Relaxed structures from a DFT study of a neutral B atom on Al's site in clean AlN(000-1)-2×2 with Al adatoms

They can include metastable forms and reference structures, such as a clean host or a free molecule. Learned potentials proposed many of the starting structures, and made any amorphous part.

A slab (Al62BH18N63), relaxed in r2SCAN+rVV10 with the first 45 atoms held:
144
Lattice="10.7519 0 0 -5.3759 9.3114 0 0 0 27.5" pbc="T T F"
H 3.158 0.852 6
H 8.435 2.309 6
H -0.841 3.047 6
H -2.218 3.955 6
H 3.059 5.413 6
H 4.535 6.151 6
H 3.158 7.059 6
H -2.317 8.517 6
H -0.841 9.255 6
N 3.584 0 6.337
N -1.792 3.104 6.337
N 3.584 6.208 6.337
H 8.96 0 6.707
H 0.896 1.552 6.707
H 6.272 1.552 6.707
H 3.584 3.104 6.707
H 0.896 4.656 6.707
H 6.272 4.656 6.707
H -1.792 6.208 6.707
H -4.48 7.76 6.707
H 0.896 7.76 6.707
Al 3.584 0 8.287
Al 8.96 0 8.287
Al 0.896 1.552 8.287
Al 6.272 1.552 8.287
Al -1.792 3.104 8.287
Al 3.584 3.104 8.287
Al 0.896 4.656 8.287
Al 6.272 4.656 8.287
Al -1.792 6.208 8.287
Al 3.584 6.208 8.287
Al -4.48 7.76 8.287
Al 0.896 7.76 8.287
N 1.792 0 8.875
N 7.168 0 8.875
N -0.896 1.552 8.875
N 4.48 1.552 8.875
N 1.792 3.104 8.875
N 7.168 3.104 8.875
N -0.896 4.656 8.875
N 4.48 4.656 8.875
N -3.584 6.208 8.875
N 1.792 6.208 8.875
N -0.896 7.76 8.875
N 4.48 7.76 8.875
Al 7.167 0.005 10.745
Al 7.174 3.102 10.749
Al 1.792 6.209 10.749
Al 7.166 6.205 10.746
Al -3.584 9.306 10.749
Al -0.895 1.553 10.754
Al 4.47 1.565 10.791
Al 1.809 3.106 10.776
Al 4.467 4.642 10.786
Al -0.893 4.655 10.761
Al -0.902 7.764 10.754
Al 4.476 7.755 10.761
N 0.9 1.55 11.346
N 6.268 4.649 11.346
N 0.893 7.762 11.348
N 3.579 0.002 11.363
N 8.959 0.003 11.368
N 6.271 1.558 11.359
N -1.791 3.101 11.366
N 0.903 4.658 11.359
N -1.793 6.21 11.368
N 3.578 6.201 11.362
N -4.48 7.758 11.363
N 3.582 3.105 11.552
Al 8.96 0.002 13.246
Al 3.565 0.053 13.234
Al 0.953 1.567 13.208
Al 6.235 1.595 13.231
Al -1.781 3.103 13.242
B 3.589 3.094 13.189
Al 0.954 4.643 13.231
Al 6.229 4.613 13.209
Al -1.795 6.208 13.245
Al 3.565 6.15 13.235
Al 6.266 7.749 13.239
Al 0.889 7.771 13.214
N 1.779 0.003 13.849
N 7.136 0.017 13.843
N -0.842 1.561 13.847
N 4.377 1.729 13.752
N 1.989 3.093 13.775
N 7.17 3.116 13.849
N 4.39 4.479 13.776
N -0.86 4.649 13.819
N 1.778 6.23 13.847
N 7.132 6.166 13.846
N 4.467 7.725 13.819
N -0.895 7.795 13.844
Al 4.454 1.597 15.645
Al 1.784 0.015 15.727
Al -0.867 1.554 15.727
Al 1.833 3.087 15.688
Al 7.158 3.118 15.727
Al 4.473 4.611 15.689
Al -0.886 4.651 15.685
Al 1.784 6.22 15.723
Al 7.151 6.184 15.726
Al 4.479 7.748 15.686
Al -0.881 7.77 15.725
Al 1.774 9.304 15.724
N 3.589 0.018 16.256
N 8.956 0.004 16.26
N 6.253 1.556 16.256
N 3.582 3.106 16.319
N 8.956 3.097 16.269
N 0.916 4.638 16.252
N -1.794 6.213 16.26
N 3.589 6.181 16.252
N -4.473 7.758 16.269
N 0.909 1.563 16.468
N 6.255 4.65 16.467
N 0.897 7.758 16.477
Al 3.645 0.103 18.117
Al 6.151 1.55 18.117
Al -1.735 3.199 18.121
Al 0.796 4.643 18.111
Al -1.733 6.11 18.116
Al 3.644 6.287 18.111
Al 6.161 7.757 18.121
Al 3.638 9.211 18.116
Al 3.643 3 18.159
Al 0.9 1.556 18.461
Al 6.265 4.653 18.46
Al 0.897 7.756 18.458
N 4.484 1.544 18.729
N -0.887 4.655 18.679
N 4.476 7.751 18.679
N 7.229 0.106 18.869
N 9.732 1.548 18.875
N 7.229 2.995 18.871
N 1.854 3.21 18.901
N 4.356 4.655 18.9
N 1.855 6.098 18.867
N -3.52 6.312 18.875
N -1.019 7.759 18.869
N -3.521 9.204 18.871
Al 8.06 1.549 19.685
Al 2.683 4.664 19.704
Al -2.684 7.76 19.685
